Simulation summary

1. β-diboron trioxide, (110) slab, BO-terminated, with O beneath, from the bulk band edges: r2SCAN electron affinity (EA) -1.0 eV
2. 2H-aluminium nitride, zirconium–vacancy defect pair (Zr_Al–Vac_Al): PBE0 E(2+/1+) - E_VBM 0.47 eV, E(1+/0) - E_VBM 1.39 eV, E(0/1-) - E_VBM 2.38 eV, E(1-/2-) - E_VBM 2.80 eV
3. Bi2Nb3S6 [P6_3/mcm, #193]: r2SCAN enthalpy of formation -1.1 eV/atom
4. beta-tellurium(VI) oxide, (11-20) slab, terminated by 2 O, with O beneath, from the bulk band edges: HSE06 electron affinity (EA) 8.4 eV
5. La2N2Te [C2/c, #15], neutral tellurium vacancy defect (Vac_Te), Te-rich growth conditions: r2SCAN formation energy before relaxation 4.23 eV, net moment change 0.0 μB
6. LaAg3Al2 [P6/mmm, #191], (11-21) slab, terminated by half a plane of Ag, with LaAg2Al2 beneath: r2SCAN surface energy σ 1.0 J/m²
7. InN [F-43m], Zr on In's site: r²SCAN with HSE06 band edges (remark: further charges may be stable; Its formation energy is below zero at every Fermi level, so either the crystal takes up this defect in bulk, or a competing phase that would limit it isn't listed) E(1+/0) - E_VBM 0.46 eV, E_CBM - E(1+/0) 0.01 eV
8. Ta2O5 (ditantalum pentoxide) [Pmmn, #59], (110) slab, O-terminated, with TaO beneath, from the bulk band edges: HSE06 VBM depth below vacuum 7.7 eV
9. alpha-elemental gadolinium, (10-11) slab, Gd-terminated, with Gd beneath: r2SCAN outward displacement of the outermost Gd atoms relative to the slab centre -0.06 Å
10. PbZr0.25Hf0.75O3 [Pbam], random alloy: HSE06 calculated E_gap 3.8 eV
11. C10H14N2O8P2Zn2 [P2_1/c, #14], (10-1) slab, terminated by half a plane of H, with HO (out of HO2), HP, CH, CO2, H, ZnN, C, C, C, C, C, C, ZnN, H, CO2, CH, H, HP, HO2 and 2 H beneath, from the bulk band edges: r²SCAN+rVV10 VBM depth below vacuum 6.7 eV
12. Na3In(PO4)2 [C2/m, #12], (100) slab, terminated by half a plane of O, with Na beneath, from the bulk band edges: HSE06 VBM depth below vacuum 8.1 eV